Simulation summary

| crystal | symmetry | system | method | strain perpendicular to the (0001) plane [%] |
|---|---|---|---|---|
| 1T-HfSe2 | P-3m1 | +1.5% biaxial strain in the (0001) plane | r²SCAN+D3(BJ) | -0.670 |